{"formula": "La3Ni4Zn2", "sg": "C2/m", "xc": "r²SCAN", "elastic constant C46 [GPa]": 4.4}